Simulation summary

formula; case; method; remark; result
amorphous oxide of In and Ga in the atomic ratio 1:2; "O atom (bonded to 2 In and 2 Ga; 2.80 Å from the defect) at an O vacancy holding two H (charge +2; as one H on metal and a hydroxyl; the missing O was bonded to 2 Ga; nearest metals Ga at 1.8 Å, Ga at 2.0 Å, Ga at 2.7 Å, In at 3.3 Å and In at 3.5 Å)"; LAK on r²SCAN geometries; "such values missed their lab check; a learned potential made the glass"; NQCC C_Q for ¹⁷O -3.11 MHz
amorphous oxide of Ga and Zn in the atomic ratio 5:1; "O atom (bonded to 3 Ga; 3.66 Å from the defect) at interstitial H (charge -1; as a hydroxyl; nearest metals Ga at 2.3 Å, Ga at 2.6 Å, Ga at 2.7 Å, Zn at 3.0 Å and Ga at 3.2 Å)"; DFT-r2SCAN; "such values missed their lab check; a learned potential made the glass; metals trap two of the electrons; includes a lasting rearrangement of the glass"; "NQCC C_Q for ¹⁷O 5.25 MHz; asymmetry parameter η of the electric field gradient tensor 0.67"
amorphous oxide of In and Zn in the atomic ratio 5:1; "O atom (bonded to 1 In and 3 Zn; 3.86 Å from the defect) at interstitial H (charge -1; as a hydroxyl; nearest metals Zn at 2.5 Å, Zn at 2.7 Å, In at 2.8 Å, In at 2.8 Å and In at 2.9 Å)"; DFT-r2SCAN; "such values missed their lab check; a learned potential made the glass; it may ionize in a larger cell; metals trap two of the electrons, and in HSE06 such forms are almost never as stable as charge +1"; "NQCC C_Q for ¹⁷O -2.89 MHz; asymmetry parameter η of the electric field gradient tensor 0.64"
amorphous oxide of In and Ga in the atomic ratio 1:5; "O atom (neighbours Ga at 1.82 Å (which has 4 O), Ga at 1.97 Å (4 O), In at 2.10 Å (5 O); 2.28 Å from the defect) at an O vacancy (charge +2; the missing O was bonded to 1 In and 2 Ga; nearest metals Ga at 2.2 Å, In at 2.3 Å, Ga at 2.7 Å, Ga at 2.9 Å and Ga at 3.3 Å)"; DFT-r2SCAN; "such values missed their lab check; a learned potential made the glass"; "NQCC C_Q for ¹⁷O 7.09 MHz; asymmetry parameter η of the electric field gradient tensor 0.21"
amorphous Ga₂O₃ (a-Ga₂O₃); "O atom (bonded to 3 Ga; 3.90 Å from the defect) at interstitial H (charge -1; as a hydroxyl; nearest metals Ga at 2.3 Å, Ga at 2.5 Å, Ga at 2.7 Å, Ga at 2.8 Å and Ga at 3.0 Å)"; DFT-r2SCAN; "such values missed their lab check; a learned potential made the glass; metals trap two of the electrons; includes a lasting rearrangement of the glass"; "NQCC C_Q for ¹⁷O 5.64 MHz; asymmetry parameter η of the electric field gradient tensor 0.32"
amorphous oxide of In and Ga in the atomic ratio 2:1; "O atom (bonded to 2 In and 2 Ga; 3.61 Å from the defect) at interstitial H (charge -1; as H on metal; nearest metals In at 1.9 Å, In at 2.0 Å, In at 2.3 Å, Ga at 3.2 Å and In at 3.3 Å)"; HSE06 on r²SCAN geometries; "such values missed their lab check; a learned potential made the glass; usually not the lowest form at this charge"; NQCC C_Q for ¹⁷O 3.10 MHz
amorphous oxide of In and Ga in the atomic ratio 3:1; "O atom (bonded to 3 In and 1 Ga; 2.67 Å from the defect) at an O vacancy with one H 3.6 Å away (charge -1; as H on metal; the missing O was bonded to 3 In and 1 Ga; the metals nearest to the vacant site are Ga at 1.3 Å, In at 1.7 Å, In at 2.6 Å, In at 2.6 Å and In at 3.7 Å)"; DFT-r2SCAN; "such values missed their lab check; a learned potential made the glass; metals trap two of the electrons, and in HSE06 such forms are almost never as stable as charge +1"; "NQCC C_Q for ¹⁷O 3.28 MHz; asymmetry parameter η of the electric field gradient tensor 0.34"
underdense amorphous InGaZnO₄ of density 4.75 g/cm³; "O atom (bonded to 1 In and 2 Ga; 3.83 Å from the defect) at interstitial H (charge -1; as a hydroxyl; nearest metals In at 2.5 Å, Zn at 2.7 Å, Zn at 2.7 Å, In at 3.6 Å and Ga at 3.6 Å)"; HSE06 on r²SCAN geometries; "such values missed their lab check; a learned potential made the glass; metals trap two of the electrons, and in HSE06 such forms are almost never as stable as charge +1"; NQCC C_Q for ¹⁷O -5.61 MHz